{"formula": "Si(100)-(2×1) with every dimer capped by one OH and one H, the OH groups aligned on one side of the row", "case": "surface Si atom (bonded to H and 2 Si, and to Mo of the adsorbate; 1.5 Å below the adsorbate-free surface's top heavy atom) beside reacted MoO2Cl2 (inserted into a surface Si-Si bond), surface concentration Γ = 0.85 nm⁻²", "xc": "r2SCAN ΔSCF on r2SCAN+rVV10 geometries", "remark": "its lab check passed, but had no case like this; other products may be lower", "BE(Si 2p3/2) relative to E_vac of the surface prior to adsorption (single-line experimental calibration) [eV]": 103.73, "Si 2p3/2 chemical shift referenced to the substrate's own Si 2p3/2 line [eV]": 0.16, "ΔBE_initial(Si 2p3/2) vs. substrate peak [eV]": 0.06, "screening component of the substrate-referenced silicon 2p3/2 binding-energy shift [eV]": 0.10}
{"formula": "V_O near the SiO₂/Si₃N₄ interface", "case": "z = 5.1 Å into a-SiO₂ (z = 0 at interface 1), bonding neighbors: 2 Si, E_F = 0 at the a-Si₃N₄ VBM, O₂ molecules as chemical potential reference", "xc": "r2SCAN", "remark": "one site in one model; includes a wider rearrangement of the stack; not checked against measurements", "formation energy of the +1 charge state [eV]": 5.07}
{"formula": "corundum (Al₂O₃)", "case": "defect pair of a vacant O site and a F-for-O substitution, charge 0, spin 1/2, about C1 symmetry, nucleus: O with 4 Al at 1.85 to 2.01 Å, 3.06 Å from the atom with the most spin", "xc": "HSE06", "N_p↑ − N_p↓ in the atom's PAW sphere [electrons]": 0.023}
{"formula": "ZrGa", "sg": "I4₁/amd", "case": "geometry optimized at the r²SCAN level", "xc": "r2SCAN + spin-orbit coupling + Boltzmann transport with a constant relaxation time", "remark": "the same calculation in r2SCAN missed its lab check on Hall coefficients for a constant mean free path; the mean Hall coefficient's sign depends on the scattering that is assumed; so anisotropic that a polycrystal's value can lie far from the mean", "ordinary low-field Hall coefficient R_H for B ∥ a at 295 K (negative for electrons) [×10⁻¹⁰ m³/C]": 0.726, "low-field ordinary Hall coefficient R_H at 295 K for B ∥ c [×10⁻¹⁰ m³/C]": 0.911, "direction-averaged initial slope dρ_H/dB of the ordinary Hall resistivity at 295 K (negative if electron-like) [×10⁻¹⁰ m³/C]": 0.788}
{"formula": "addition reaction WOCl₄ + H₂O → W(OH)₂Cl₄ in the gas phase", "xc": "transition-state theory with Eckart tunneling on ωB97M-V//ωB97X-D3(BJ)", "remark": "not checked against measurements; may be far slower at low pressure", "log10 of the per-collision reaction probability at 100 °C in the high-pressure limit": -16.5, "log10 of the per-collision reaction probability at 200 °C in the high-pressure limit": -14.1, "log10 of the per-collision reaction probability at 300 °C in the high-pressure limit": -12.4, "log10 of the per-collision reaction probability at 400 °C in the high-pressure limit": -11.1}
{"formula": "cubic GaP", "case": "Va_Ga-mediated Al_Ga diffusion, path: the lowest for long-range travel, charge -3", "xc": "HSE06", "remark": "a rival form or path lies close; not checked against measurements", "lowest eigenvalue of the saddle-point elastic dipole tensor relative to the orientation-averaged ground state (positive for lattice expansion) [eV]": -4.2, "middle principal value of the elastic dipole difference between the transition state and the orientational average of the ground state, positive for expansion [eV]": -1.2, "max. principal value of the migration dipole tensor, transition state minus orientational average of the ground state (> 0 for expansion) [eV]": 5.3}
{"formula": "the reaction Pt(CH3)2* + H* → Pt(CH3)* + CH4* on Si-terminated PtSi(011) (axes b < a < c)", "xc": "harmonic transition-state theory on rev-vdW-DF2", "remark": "this method missed its lab check on barriers; a much lower path may exist", "base-10 logarithm of the per-site reverse rate constant in s⁻¹ at 300 °C and unit coverages": 1.8}
{"formula": "beta-Ga2O3", "sg": "C2/m", "case": "Fe on Ga's site, charge +1, spin 2, on the Ga site with 6 O at a mean 2.00 Å, about C1 symmetry, nucleus: Ga with 6 O at 1.92 to 2.15 Å, 3.11 Å from the atom with the most spin", "xc": "DD-PBE0 on HSE06 geometries", "remark": "the ground state is unsure", "⁶⁹Ga nuclear quadrupole coupling eQV_zz/h [MHz]": 11.7, "spin-up minus spin-down electron count in the atom's Voronoi cell [electrons]": 0.003}
{"formula": "H interstitial in amorphous In-Zn-O (In:Zn = 1:1)", "case": "162-atom supercell, sample 6", "xc": "r2SCAN", "remark": "a learned potential made the glass; not checked against measurements", "site-averaged energy over all O sites above the lowest-energy form found, q = +1 [eV]": 0.75, "site-to-site energy standard deviation over all O sites, charge +1 [eV]": 0.35}
{"formula": "non-crystalline In–Ga–Zn oxide with [In]:[Ga]:[Zn] = 2:2:1", "case": "O atom (bonded to 2 In and 1 Ga at 1.83 to 2.12 Å), sample 3, generated by quenching, no defect introduced", "xc": "LAK on r2SCAN geometries", "remark": "such values missed their lab check; a learned potential made the glass", "NQCC C_Q for ¹⁷O [MHz]": 3.64}
{"formula": "a-InGaZnO₄ (cooling rate 3 K/ps)", "case": "O atom (neighbours Ga at 1.82 Å (which has 4 O), Zn at 2.04 Å (4 O), In at 2.15 Å (5 O); 4.0 Å from the defect) at an O vacancy (charge 0; the missing O was bonded to 2 In and 1 Zn; nearest metals Zn at 1.6 Å, In at 1.9 Å, In at 1.9 Å, Ga at 3.3 Å and Zn at 3.6 Å)", "xc": "r2SCAN ΔSCF", "remark": "not checked against measurements; a learned potential made the glass", "O 1s core-level binding energy shift relative to the O average in the defect-free film [eV]": -0.23}
{"formula": "Σ9 (114)[1-10] symmetric tilt grain boundary in diamond-cubic C", "xc": "r2SCAN", "remark": "a lower structure may exist", "r_min(C–C) [Å]": 1.49}